crystal; case; functional; remark; result
clean Mo(110); "reaction SiH2(NEt2)2 → SiH(NEt2)2* + H* (SiH2(NEt2)2 = bis(diethylamino)silane) at a full inhibitor layer of (dimethylamino)trimethylsilane (bound by SiMe3(NMe2) → SiC5H14N* + ½ H2; 2.0 per nm²), cell footprint 1.54 nm²"; optB88-vdW//r²SCAN+rVV10; "not checked against measurements; the inhibitors move aside, over an unknown barrier"; reaction energy (from the separated reactants to the adsorbed products) -1.37 eV
reaction cod* → cyclo[CCH2CH2CHCHCH2CH2CH]* + H* on Ru(0001); cod: 1,5-cyclooctadiene; optB88-vdW//rev-vdW-DF2; not checked against measurements; reaction energy (each species adsorbed separately) -0.38 eV